Calculated properties

transition-state theory with Eckart tunneling on PW6B95-D3(BJ)//ωB97X-D3(BJ) run on gas-phase silylation SiH2Cl2 + SiH2Cl2 → SiH2ClSiHCl2 + HCl (remark: not checked against measurements) finished: log₁₀[k∞(100 °C)/(cm³ molec⁻¹ s⁻¹)] = -46.7, log₁₀[k∞(200 °C)/(cm³ molec⁻¹ s⁻¹)] = -39.8, log₁₀[k∞(300 °C)/(cm³ molec⁻¹ s⁻¹)] = -35.3, log₁₀[k∞(400 °C)/(cm³ molec⁻¹ s⁻¹)] = -32.1
transition-state theory with Eckart tunneling on CCSD(T)//ωB97X-D3(BJ) run on the gas-phase abstraction CoCl2 + SiH3 → CoCl + SiH3Cl (remark: not checked against measurements; in ωB97M-V at 300 °C it's limited by collisions, so only an upper bound; part of the path wasn't followed, so the barrier may be higher; overstated, as the saddle lies below the reactants; its basis overbinds saddles with such heavy atoms, so the barrier is probably too low) finished: log₁₀[k∞(100 °C)/(cm³ molec⁻¹ s⁻¹)] = -9.4, log₁₀[k∞(200 °C)/(cm³ molec⁻¹ s⁻¹)] = -9.3, log₁₀[k∞(300 °C)/(cm³ molec⁻¹ s⁻¹)] = -9.3, log₁₀[k∞(400 °C)/(cm³ molec⁻¹ s⁻¹)] = -9.2
transition-state theory with Eckart tunneling on PBE0-D3(BJ)//ωB97X-D3(BJ) (ωB97X-V for some structures) run on gas-phase reaction MoOCl4 + SiH3OH → Mo(OSiH3)(OH)Cl4, second reactant: a molecular model of a lone silanol, in its smallest model; surface modeled: silica (remark: not checked against measurements) finished: log₁₀[k∞(100 °C)/(cm³ molec⁻¹ s⁻¹)] = -26.9, log₁₀[k∞(200 °C)/(cm³ molec⁻¹ s⁻¹)] = -24.4, log₁₀[k∞(300 °C)/(cm³ molec⁻¹ s⁻¹)] = -22.6, log₁₀[k∞(400 °C)/(cm³ molec⁻¹ s⁻¹)] = -21.4
transition-state theory with Eckart tunneling on ωB97M-V//ωB97X-D3(BJ) run on gas-phase protolysis Mo(CH2CHCH2)Cp(CO)2 + CH3OH → Mo(CH3O)Cp(CO)2 + CH3CHCH2 (remark: this method missed its lab check on rates; part of the path wasn't followed, so the barrier may be higher) finished: log₁₀[k∞(100 °C)/(cm³ molec⁻¹ s⁻¹)] = -27.5, log₁₀[k∞(200 °C)/(cm³ molec⁻¹ s⁻¹)] = -24.8, log₁₀[k∞(300 °C)/(cm³ molec⁻¹ s⁻¹)] = -23.0, log₁₀[k∞(400 °C)/(cm³ molec⁻¹ s⁻¹)] = -21.7
transition-state theory with Eckart tunneling on ωB97M-V//ωB97X-D3(BJ) run on gas-phase oxidative addition Ru(C2H5)Cp(CO) + HI → RuH(C2H5)CpI(CO) (remark: this method missed its lab check on rates; may be far slower at low pressure) finished: log₁₀[k∞(100 °C)/(cm³ molec⁻¹ s⁻¹)] = -15.9, log₁₀[k∞(200 °C)/(cm³ molec⁻¹ s⁻¹)] = -15.3, log₁₀[k∞(300 °C)/(cm³ molec⁻¹ s⁻¹)] = -14.8, log₁₀[k∞(400 °C)/(cm³ molec⁻¹ s⁻¹)] = -14.5
transition-state theory with Eckart tunneling on r²SCAN-D4//ωB97X-D3(BJ) run on the gas-phase oxidative addition Rh(C2H4)2(acac) + H2O → RhH(C2H4)2(acac)(OH), acac: acetylacetonate (remark: the same calculation in ωB97M-V missed its lab check on rates; may be far slower at low pressure) finished: log₁₀[k∞(100 °C)/(cm³ molec⁻¹ s⁻¹)] = -32.7, log₁₀[k∞(200 °C)/(cm³ molec⁻¹ s⁻¹)] = -28.7, log₁₀[k∞(300 °C)/(cm³ molec⁻¹ s⁻¹)] = -26.0, log₁₀[k∞(400 °C)/(cm³ molec⁻¹ s⁻¹)] = -24.0
transition-state theory with Eckart tunneling on PBE0-D3(BJ)//ωB97X-D3(BJ) run on reaction of AlH(CH3)2 with Si2H6 to form AlH(SiH3)(CH3) and SiH3CH3 in the gas phase (remark: not checked against measurements) finished: log₁₀[k∞(100 °C)/(cm³ molec⁻¹ s⁻¹)] = -31.1, log₁₀[k∞(200 °C)/(cm³ molec⁻¹ s⁻¹)] = -27.7, log₁₀[k∞(300 °C)/(cm³ molec⁻¹ s⁻¹)] = -25.4, log₁₀[k∞(400 °C)/(cm³ molec⁻¹ s⁻¹)] = -23.8
transition-state theory with Eckart tunneling on PBE0-D3(BJ)//ωB97X-D3(BJ) run on gas-phase protolysis Ti(N(CH3)2)4 + N2H4 → Ti(N(CH3)2)3(NH2NH) + HN(CH3)2 (remark: the same calculation in ωB97M-V missed its lab check on rates) finished: log₁₀[k∞(100 °C)/(cm³ molec⁻¹ s⁻¹)] = -20.5, log₁₀[k∞(200 °C)/(cm³ molec⁻¹ s⁻¹)] = -19.5, log₁₀[k∞(300 °C)/(cm³ molec⁻¹ s⁻¹)] = -18.8, log₁₀[k∞(400 °C)/(cm³ molec⁻¹ s⁻¹)] = -18.2
transition-state theory with Eckart tunneling on ωB97M-V//ωB97X-D3(BJ) run on gas-phase protolysis Si(CH3)3(N(CH3)2) + HI → SiI(CH3)2(N(CH3)2) + CH4 (remark: this method missed its lab check on rates) finished: log₁₀[k∞(100 °C)/(cm³ molec⁻¹ s⁻¹)] = -29.5, log₁₀[k∞(200 °C)/(cm³ molec⁻¹ s⁻¹)] = -26.3, log₁₀[k∞(300 °C)/(cm³ molec⁻¹ s⁻¹)] = -24.2, log₁₀[k∞(400 °C)/(cm³ molec⁻¹ s⁻¹)] = -22.6
transition-state theory with Eckart tunneling on ωB97M-V//ωB97X-D3(BJ) run on reaction of SiHCl3 with Si2Cl6 to form SiHCl2SiCl3 and SiCl4 in the gas phase (remark: not checked against measurements) finished: log₁₀[k∞(100 °C)/(cm³ molec⁻¹ s⁻¹)] = -55.9, log₁₀[k∞(200 °C)/(cm³ molec⁻¹ s⁻¹)] = -47.3, log₁₀[k∞(300 °C)/(cm³ molec⁻¹ s⁻¹)] = -41.7, log₁₀[k∞(400 °C)/(cm³ molec⁻¹ s⁻¹)] = -37.7
transition-state theory with Eckart tunneling on r²SCAN-D4//ωB97X-D3(BJ) run on addition MoO2F2(g) + SiH4(g) → MoO(SiH3)(OH)F2(g) (remark: not checked against measurements; may be far slower at low pressure) finished: log₁₀[k∞(100 °C)/(cm³ molec⁻¹ s⁻¹)] = -33.8, log₁₀[k∞(200 °C)/(cm³ molec⁻¹ s⁻¹)] = -29.5, log₁₀[k∞(300 °C)/(cm³ molec⁻¹ s⁻¹)] = -26.6, log₁₀[k∞(400 °C)/(cm³ molec⁻¹ s⁻¹)] = -24.5
transition-state theory with Eckart tunneling on ωB97M-V//ωB97X-D3(BJ) run on reaction of MoO2Br2 with SiH4 to form MoO2(SiH3)Br and HBr in the gas phase (remark: not checked against measurements) finished: log₁₀[k∞(100 °C)/(cm³ molec⁻¹ s⁻¹)] = -36.1, log₁₀[k∞(200 °C)/(cm³ molec⁻¹ s⁻¹)] = -31.1, log₁₀[k∞(300 °C)/(cm³ molec⁻¹ s⁻¹)] = -27.8, log₁₀[k∞(400 °C)/(cm³ molec⁻¹ s⁻¹)] = -25.4